Simulation summary

At the rev-vdW-DF2 level, CH3CH2I(ads) → C2H5(ads) + I(ads) on Rh(111) at a CO precoverage of 9.9 nm⁻² (periodic surface cell of 1.01 square nanometres) shows a C-I separation at the saddle point for the dissociating bond of 3.04 Å, a magnitude of the TS imaginary frequency with the slab atoms held fixed of 47 cm-1, a net charge on the adsorbate at the saddle point (Bader partitioning) of 0.48 e and a zero-point energy contribution to the forward activation barrier of -0.06 eV.
At the HISS level, W on Hf's site next to a vacancy of Hf in monoclinic HfO2 (space group P21/c) (net spin 2 μB at charge +2 and 1 μB at charge +1) (remark: the same atoms are lower as another defect; the pair isn't bound at some charges; from an extrapolated curve; such barriers missed their lab check, and real ones can be far lower) shows an electron capture barrier Eb (classical, CCD, initial charge state q = +2) of 1.82 eV.
According to RPBE on rescaled rev-vdW-DF2 geometries, Ti-substituted NiAl(100) (Al-terminated, one Al → Ti, site depth 5.7 Å) (remark: the same calculation in rev-vdW-DF2 missed its lab check on pure metals; the clean slab may be magnetic) has a substitution energy of Ti for Al relative to bulk Ti and bulk Al of 0.50 eV.
At the DD-PBE0 on HSE06 geometries level, Nb on Mg's site in MgO (space group Fm-3m) (charge +1, spin 1, about D4h symmetry, nucleus: O with 5 Mg at 2.06 to 2.13 Å and 1 Nb at 2.18 Å, 2.18 Å from the atom with the most spin, mean of 2 alike) shows an isotropic part of the ¹⁷O hyperfine tensor of -1.01 MHz, an electron–nuclear dipolar coupling constant T for ¹⁷O (A∥ = A_iso + 2T) of 3.19 MHz, an electric quadrupole interaction constant eQV_zz/h of O-17 of -1.04 MHz and a spin-up minus spin-down electron count in the atom's Voronoi cell of 0.095 electrons.
According to DFT-PBEsol, a lone Ni adatom on stepped Al(111) at the B step (triangular microfacet) (remark: the adatom is metastable, as it's lower once it enters or rearranges the surface) has a total-energy difference, adatom at the base of the step minus adatom on the terrace of -1.092 eV.
According to r²SCAN+rVV10, a loss peak (mostly the antisymmetric C-H stretch of CH3 bonded to Al) in the infrared difference spectrum (after less before, reacting groups only, field normal to the surface, 20 cm-1 line width) of the step O-H* + O-AlMe2* → (O)2AlMe* + CH4 (earlier: AlMe3 monomer binds at O-H and loses Me as CH4) on amorphous InGaZnO4 surface model (OH coverage = 6.9 nm⁻²) (slab model with a cell area of 1.2 nm²) (remark: not checked against measurements; one small patch, and a learned potential made the glass; noisy force constants; the product may have lower forms) has a loss of infrared intensity per cell, expressed as that of a single line of equal height of 20 km/mol.
At the DFT-r2SCAN level, Zn2SnO4 (P4122) doped with Zr on 6.25% of the Sn sites (7.7×10²⁰ cm⁻³) (periodically doped with neutral impurities, r2SCAN cell parameters from before doping, excluding SOC) (remark: not checked against measurements) shows a M_rms·V_cell for dopant scattering of electrons (q = 0.63 Å⁻¹, states 1.11 eV from Ec) of 55 eV Å³.
At the PBEsol on r²SCAN geometries level, La migration by the vacancy mechanism in Ti3SiC2 (space group P63/mmc) (on Si's site, paired with a vacancy of Si) (remark: the same calculation in r2SCAN missed its lab check) shows an activation energy of diffusion at a fixed vacancy concentration of 0.72 eV.
According to r²SCAN-D4//ωB97X-D3(BJ), the gas-phase ligand exchange MoOF4 + Al(N(CH3)2)3 → MoO(N(CH3)2)F3 + Al(N(CH3)2)2F (remark: not checked against measurements) has a reaction enthalpy ΔHr (298 K) of -95.6 kJ/mol.
At the rev-vdW-DF2 level, the reaction Zr(MeCp)(CH3)* → Zr(CH3)* + (MeCp)* on Al-terminated D023-ZrAl3(110) shows a Zr-C separation at the saddle point for the dissociating bond of 3.15 Å, a magnitude of the TS imaginary frequency with the slab atoms held fixed of 62 cm-1, a net charge on the adsorbate at the saddle point (Bader partitioning) of -0.03 e and a zero-point energy contribution to the forward activation barrier of -0.14 eV.
According to PBE0-D3(BJ)/SMD//B3LYP-D4, the aqueous oxidation of the Si-Ge bond of Si(OH)3-GeH3 (a cluster model of SiGe) by H2O2 with NH3 (3 further explicit waters, etchant at 1 mol/L, its parts already together, multistep oxidation) (remark: this method missed its lab check) has a G(reactant complex) − G(separated reactants) at 25 °C of 13.4 kJ/mol, a ΔG‡(TS1) vs. separated reactants (Si–O formation, 25 °C) of 53.7 kJ/mol, a relative Gibbs energy of the intermediate adduct (25 °C, separated reactants taken as zero) of 38.0 kJ/mol, a Gibbs free energy of TS2 (Ge–O bond formation, Si–Ge and O–O bond cleavage, H transfer) relative to the separated reactants at 25 °C of 46.7 kJ/mol and a Gibbs free energy change from the separated reactants to the product complex at 25 °C of -432.3 kJ/mol.
According to HSE06 at r²SCAN's lattice, Sc on Si's site next to interstitial F in 4H-SiC (space group P63mc) (4H polytype, charge +1, Cs symmetry, atom: the defect's F, with 1 C and 1 Sc as neighbours) has an ωE (stiffest axis, all other atoms clamped) of 799 cm-1.